Sr3MnN3 in P63/m was studied in PBEsol+DMFT, where its long-time d-shell moment in the paramagnet (maximum over sites) equals 1.751 Bohr magnetons, its maximum equal-time d-shell moment equals 2.316 Bohr magnetons and its quasiparticle mass renormalisation equals 3.151.
TiHf2Se6 in C2/m, No. 12 (+0.5% uniaxial strain parallel to [010]) was studied in HSE06+D3, where its computed smallest valence-to-conduction band gap at the same k-point equals 0.750 eV, its energy relative to the unstrained structure equals 0.196 meV per atom and its uniaxial tensile stress (negative in compression) equals 0.579 GPa.
C18H10Cl2Bi2 in P21/c, No. 14 was studied in HSE06+D3, where its computed band gap E_g equals 3.47 eV.
Within r²SCAN, C4H5N3O2 in P1, No. 1 is found to have a computed band gap E_g of 2.43 eV.
Co3MoSi5 in I-4m2, No. 119 was studied in r²SCAN, where its formation energy from the elements equals -0.35 eV atom⁻¹.
CsCl-type AlRh (+1% (110) biaxial strain) was studied in HSE06, where its DOS within ~0.2 eV of E_F equals 0.174 states/eV per atom and its ⟨v_F⟩ equals 8.183 10⁵ m/s.
Al6Ru2Mo in Fmmm, No. 69 was studied in LDA (remark: doubtful: it includes the strain energy of another functional's geometry), where its formation energy from the elements equals -0.45 eV atom⁻¹.
Within r2SCAN+D3(BJ), C12H12N2Te2 in P-1, No. 2 is found to have an orientationally averaged effective hole mass (harmonic average) of 1.282 m0.